Relaxed structures from a DFT study of an O vacancy near the interface of SiO2 on Ge(001)

They can include metastable forms and reference structures, such as a clean host or a free molecule. Learned potentials proposed many of the starting structures, and made any amorphous part.

A periodic cell (Ge192H8O141Si60), relaxed in HSE06:
401
Lattice="11.3532 11.3532 0 -11.3532 11.3532 0 -0.0758 -0.4005 28.642" pbc="T T T"
O -3.259 7.89 0.022
O -0.034 5.698 0.378
O -5.776 11.131 0.372
O 5.63 11.208 0.367
O -0.051 17.023 0.375
Ge -1.481 10.092 0.617
Ge 9.824 10.098 0.644
Ge -4.431 6.854 0.819
Ge -4.433 18.211 0.797
Ge -1.076 4.368 0.889
Ge -4.687 12.422 0.862
Ge -1.101 15.707 0.898
Ge 3.637 3.679 1.018
Ge 4.508 10.034 1.045
Ge 6.684 12.457 1.037
Ge 3.652 15.033 1.046
Ge 1.142 6.78 1.127
Ge -6.897 9.976 1.063
Ge -9.362 13.181 1.097
Ge 2 13.192 1.095
Ge 1.109 18.113 1.137
Ge -2.921 5.454 2.161
Ge -0.172 8.563 2.154
Ge -2.935 11.266 2.183
Ge -2.93 16.818 2.16
Ge -0.197 19.91 2.156
Ge 0.05 2.719 2.3
Ge -5.726 8.296 2.338
Ge 5.644 8.322 2.322
Ge 8.429 11.258 2.271
Ge -5.865 14.054 2.265
Ge 0.048 14.067 2.297
Ge 2.716 5.453 2.41
Ge -8.526 11.265 2.368
Ge 2.846 11.279 2.362
Ge 5.458 14.069 2.37
Ge 2.704 16.804 2.421
Ge -1.542 7.018 3.573
Ge 1.325 9.831 3.643
Ge -1.489 12.655 3.619
Ge -4.343 15.441 3.624
Ge -1.554 18.369 3.585
Ge 1.307 21.176 3.649
Ge 4.179 6.929 3.709
Ge -4.265 9.775 3.675
Ge 7.086 9.762 3.719
Ge 9.882 12.669 3.656
Ge 7.02 15.457 3.66
Ge 4.166 18.27 3.729
Ge -7.111 12.615 3.82
Ge 1.321 4.112 3.868
Ge 4.211 12.613 3.876
Ge 1.311 15.457 3.875
Ge -0.139 5.615 5.104
Ge -2.886 8.366 5.117
Ge 2.735 8.386 5.08
Ge -5.687 11.173 5.15
Ge -0.08 11.238 5.084
Ge 11.281 11.238 5.104
Ge -2.912 14.054 5.071
Ge 8.446 14.061 5.097
Ge -5.728 16.868 5.099
Ge 5.623 16.875 5.122
Ge -0.146 16.965 5.106
Ge -2.886 19.706 5.143
Ge 2.725 19.738 5.085
Ge 5.659 11.169 5.176
Ge -8.564 14.036 5.204
Ge 2.763 14.038 5.237
Ge -1.522 4.165 6.521
Ge -4.326 6.96 6.528
Ge 1.324 6.983 6.534
Ge -7.182 9.78 6.517
Ge -1.469 9.796 6.523
Ge 4.167 9.771 6.532
Ge -4.29 12.627 6.54
Ge -1.533 15.509 6.511
Ge -4.331 18.294 6.532
Ge 1.318 18.333 6.538
Ge -1.47 21.15 6.536
Ge 1.34 1.272 6.563
Ge 1.314 12.62 6.573
Ge 7.062 12.628 6.554
Ge -7.138 15.475 6.564
Ge 4.211 15.475 6.577
Ge -0.081 2.736 7.927
Ge 2.764 5.549 7.945
Ge -5.762 8.364 7.934
Ge 5.59 8.352 7.938
Ge -0.097 14.088 7.932
Ge -2.925 5.551 7.974
Ge -0.07 8.396 7.983
Ge -8.591 11.199 7.96
Ge -2.888 11.207 7.955
Ge 2.75 11.196 7.963
Ge 8.465 11.206 7.966
Ge -5.723 14.044 7.971
Ge 5.626 14.043 7.981
Ge -2.927 16.892 7.976
Ge 2.76 16.905 7.951
Ge -0.07 19.746 7.99
Ge -4.347 9.79 9.347
Ge 7.004 9.783 9.35
Ge 9.877 12.659 9.346
Ge 1.351 4.121 9.37
Ge -1.501 6.966 9.397
Ge 4.185 6.953 9.373
Ge 1.342 9.81 9.412
Ge -7.164 12.617 9.373
Ge 4.181 12.615 9.374
Ge -1.487 12.658 9.35
Ge -4.323 15.47 9.402
Ge 1.345 15.472 9.369
Ge 7.032 15.476 9.399
Ge -1.503 18.313 9.397
Ge 4.186 18.314 9.369
Ge 1.348 21.165 9.407
Ge -0.079 -0.083 10.795
Ge 2.767 2.682 10.794
Ge -0.059 5.538 10.8
Ge 5.596 5.534 10.805
Ge -8.566 8.387 10.787
Ge -2.943 8.398 10.799
Ge 2.785 8.383 10.788
Ge 8.41 8.392 10.799
Ge -5.753 11.192 10.796
Ge 5.595 11.188 10.793
Ge -0.085 11.272 10.798
Ge -2.897 14.035 10.796
Ge 2.761 14.034 10.796
Ge 8.461 14.039 10.788
Ge -0.061 16.889 10.802
Ge 5.595 16.893 10.801
Ge -1.461 4.079 12.208
Ge 4.199 4.084 12.208
Ge -4.364 6.979 12.23
Ge 1.374 6.978 12.188
Ge 6.989 6.977 12.233
Ge -7.175 9.793 12.243
Ge 4.175 9.791 12.243
Ge -1.549 9.88 12.182
Ge 9.808 9.875 12.176
Ge -4.316 12.601 12.193
Ge 7.038 12.601 12.182
Ge -1.463 15.43 12.211
Ge 4.197 15.442 12.203
Ge 1.375 18.331 12.184
Ge 1.348 1.289 12.257
Ge 1.342 12.644 12.262
Ge -0.07 8.485 13.496
Ge -0.069 19.833 13.495
Ge -2.915 5.506 13.554
Ge 2.789 5.524 13.588
Ge -5.719 13.989 13.613
Ge 5.636 13.993 13.601
Ge -2.915 16.857 13.557
Ge 2.788 16.879 13.588
Ge -0.071 2.683 13.71
Ge -5.791 8.38 13.7
Ge 5.561 8.381 13.701
Ge -8.612 11.188 13.683
Ge -2.959 11.233 13.71
Ge 2.735 11.187 13.682
Ge 8.394 11.228 13.698
Ge -0.073 14.04 13.72
Ge -1.439 6.98 14.81
Ge -1.439 18.329 14.813
Ge -4.282 4.064 14.987
Ge 4.17 12.623 15.042
Ge -4.283 15.418 14.994
Ge -1.511 1.263 15.15
Ge 1.323 4.21 15.065
Ge 4.125 6.947 15.095
Ge -4.391 9.788 15.144
Ge 1.323 9.751 15.108
Ge 6.964 9.789 15.142
Ge -7.181 12.617 15.057
Ge 1.321 15.573 15.072
Ge 4.128 18.299 15.096
Ge 1.327 21.101 15.101
Ge -1.513 12.624 15.166
Ge 0.366 6.174 16.208
Ge 0.366 17.536 16.224
Ge 3.03 3.004 16.314
Ge 5.474 5.304 16.333
Ge 2.227 7.851 16.345
Ge -2.665 8.462 16.263
Ge 3.033 14.361 16.309
Ge 5.479 16.655 16.332
Ge 2.232 19.208 16.347
Ge -2.668 19.807 16.263
Ge -2.561 3.064 16.407
Ge -2.568 14.424 16.424
H -1.472 4.133 16.539
Ge -0.353 10.906 16.521
Ge 10.999 10.898 16.506
Ge 5.536 11.259 16.538
Ge -5.816 11.246 16.555
H -1.48 15.496 16.564
O -1.447 20.919 16.841
O 4.222 4.185 16.87
O -1.454 9.579 16.851
O 4.234 15.53 16.878
O -4.71 12.349 17.378
O 6.624 12.375 17.367
O -3.111 7.644 17.748
O -3.106 18.978 17.746
O -4.921 5.696 17.783
O -0.483 6.041 17.769
H 2.526 8.183 17.806
O 4.608 10.456 17.837
O 2.432 13.704 17.848
O -4.937 17.045 17.792
O -0.47 17.423 17.796
H 2.534 19.547 17.805
O 2.442 2.351 17.858
O -6.737 10.449 17.863
O -2.97 2.727 18.101
O 5.698 8.111 18.127
O -2.994 14.095 18.116
O -0.058 -0.017 18.202
O -5.666 8.098 18.176
O -0.055 11.345 18.218
Si -4.43 7.082 18.462
Si 6.915 7.083 18.455
Si -4.305 13.301 18.623
Si 7.064 13.305 18.616
O 1.298 15.891 18.749
O 1.243 4.489 18.786
Si 5.179 9.405 18.935
Si -6.166 9.408 18.972
O -5.487 14.313 19.004
O 5.916 14.344 19.024
Si 2.24 14.649 19.14
Si 2.242 3.287 19.156
Si 0.146 5.594 19.183
Si 0.192 16.97 19.195
O -2.37 10.602 19.393
O 8.983 10.562 19.369
Si 10.584 10.742 19.535
Si -0.768 10.762 19.555
O 3.59 3.997 19.651
O -4.906 10.015 19.746
O 6.428 10.013 19.728
O 3.602 15.304 19.661
O 0.826 6.887 19.885
O -0.249 9.279 19.916
O 0.883 18.256 19.9
O -0.224 20.625 19.906
O -7.265 8.948 20.042
O 4.068 8.917 19.98
O -4.039 12.473 19.975
O 7.33 12.454 19.953
O -0.972 4.945 20.13
O -4.063 7.006 20.056
O 7.248 7.024 20.055
Si -3.694 10.926 20.24
Si 7.66 10.903 20.214
Si -6.275 15.086 20.157
Si 5.098 15.105 20.161
O -0.89 16.287 20.161
O 1.703 2.401 20.394
O 1.636 13.805 20.376
O -5.696 16.526 20.507
O 5.618 16.576 20.488
O -0.471 0.399 20.758
Si 0.524 8.196 20.785
O -0.46 11.769 20.78
Si 0.556 19.562 20.797
O -1.773 2.642 21.211
Si -4.448 5.883 21.165
O -1.77 14.017 21.243
Si -4.437 17.241 21.171
Si -1.766 4.252 21.34
O -3.275 4.791 21.306
O 1.885 8.886 21.325
O -3.219 16.204 21.301
Si 3.424 8.413 21.364
Si -7.906 8.49 21.444
Si -1.727 15.629 21.364
O 1.895 20.274 21.365
O 3.398 6.789 21.479
O -6.288 14.293 21.567
O 5.121 14.344 21.588
O 3.446 18.22 21.606
O 7.867 10.648 21.786
O -3.495 10.674 21.815
Si -0.885 1.463 21.889
Si 1.657 2.907 21.935
O 1.71 4.552 21.854
Si -0.878 12.834 21.912
Si 1.648 14.302 21.92
O 1.742 15.948 21.858
O -0.266 7.683 22.11
O -0.248 19.035 22.108
Si 2.701 5.705 22.472
Si 2.718 17.09 22.528
O 0.384 2.179 22.579
O 4.215 9.096 22.599
O -7.132 9.255 22.648
O 0.39 13.565 22.592
O -1.029 4.609 22.739
O -4.838 6.404 22.656
O 6.514 6.4 22.663
O 2.901 13.817 22.796
O -1.01 15.983 22.777
O -8.463 13.804 22.858
Si -7.082 14.638 22.936
Si 4.275 14.651 22.934
O 3.905 4.856 23.145
O -1.662 12.042 23.088
O 9.686 12.034 23.069
Si 8.201 11.425 23.161
Si -3.161 11.459 23.185
O 3.911 16.213 23.196
O -4.148 12.71 23.416
O 7.195 12.664 23.395
O 1.798 6.591 23.482
O 1.78 17.936 23.537
Si 0.395 7.409 23.568
O 4.876 11.518 23.56
Si 0.387 18.778 23.581
Si 4.37 10.028 23.912
O -6.417 11.589 23.898
Si -6.962 10.081 24.037
Si -1.412 5.159 24.201
O -2.995 5.373 24.157
Si -4.258 6.346 24.174
O 0.643 8.849 24.242
Si 5.819 12.641 24.23
O 5.129 14.092 24.16
O -6.196 14.172 24.175
Si -1.419 16.54 24.232
O -3.005 16.728 24.173
Si -4.28 17.689 24.19
O 0.651 20.231 24.22
O -3.407 10.431 24.41
O 7.991 10.379 24.367
Si -5.426 12.769 24.417
O -0.629 6.545 24.459
O -3.768 7.836 24.52
O -0.661 17.944 24.473
O 7.541 7.823 24.568
O 2.924 10.2 24.59
O -8.423 10.213 24.692
O 5.508 9.416 24.897
O -5.836 9.357 24.965
Si -4.228 9.244 25.137
Si 7.105 9.264 25.126
Si -9.726 9.517 25.319
Si 1.654 9.516 25.293
O -1.113 4.144 25.425
O -5.188 5.77 25.391
O -5.217 17.099 25.394
O -1.112 15.544 25.471
O 6.109 12.375 25.805
O -3.041 13.824 26.014
O 8.308 13.808 26.074
O 2.237 8.339 26.236
O -10.582 10.574 26.203
O 0.823 10.591 26.18
O 2.174 19.665 26.247
Si -4.539 13.392 26.513
Si -2.139 3.695 26.596
Si -2.165 15.053 26.603
H -1.735 19.25 26.64
H -1.743 7.774 26.667
O -3.795 9.267 26.701
O 7.514 9.317 26.699
Si -4.798 4.999 26.784
Si 6.883 13.428 26.76
O -5.349 14.793 26.828
O 6.024 14.818 26.832
Si -4.83 16.331 26.79
O -3.17 4.925 26.943
O -3.204 16.272 26.954
Si -2.682 8.465 27.574
Si 8.636 8.51 27.557
Si 2.447 8.351 27.828
Si -10.561 10.849 27.801
Si 0.829 10.867 27.778
Si 2.396 19.674 27.837
O -1.408 3.235 27.949
O -4.352 12.557 27.875
O -1.478 14.559 27.971
O 5.92 5.733 28.099
O -5.398 5.766 28.083
O -9.694 12.182 28.072
O 1.68 12.207 28.063
H 3.864 3.639 28.212
O -7.453 8.726 28.229
O 3.949 8.772 28.218
O 7.191 12.842 28.216
H 3.932 14.99 28.252
O 2.037 6.914 28.393
O 1.991 18.234 28.394
O -9.914 9.494 28.468
O 1.481 9.52 28.454
O -0.591 11.022 28.526
O 10.733 11.018 28.56
O -3.348 18.801 28.573
